Computed values

* bare Mo(110), ordered monolayer of the alkyne C8H6 (R-C≡CH → RCC* + ½ H2, R = phenyl): r²SCAN+rVV10 on rev-vdW-DF2 geometries (remark: this kind of calculation missed its lab check) packing density with the lowest energy per molecule among 3.58, 4.09 and 4.77 3.58 molecules/nm²
* gas-phase reaction Si(nPr)(NMe2)3 → Si(NMe2)3 + nPr: a collision-limit estimate on CCSD(T)//PBE0-D3(BJ) (remark: not checked against measurements) log10(k∞,max/s⁻¹) at 200 °C -19.9, log10(k∞,max/s⁻¹) at 300 °C -12.8, log10(k∞,max/s⁻¹) at 400 °C -7.7